Computed values

| formula | space group | method | cell volume per atom [A^3/atom] |
|---|---|---|---|
| Bi2O2(SO4) | C2/c | DFT (r2SCAN) | 13.1 |